Computed values

[derived from diffusion Monte Carlo on cohesion (with LDA's fixed nodes, against r2SCAN)] matlockite-type BaClF (P4/nmm): DMC lowering of the cohesive energy = -0.02 eV/atom
[r2SCAN+rVV10] InCl3 (#167): crystallographic density Dx = 3.82 g/cm³, cohesive energy per atom = 3.05 eV/atom [experiment: InCl3 (C2/m): density 3.46 g/cm³ (298 K), cohesive energy 2.92 eV per atom (heats of formation)]
[DFT-HSE06] RbSc(SO4)2 (P-3m1): calculated Eg (direct) = 6.22 eV
[DFT-r2SCAN] Na2MgFeH6 (P-3m1): cell volume per atom = 11.3 Å³/atom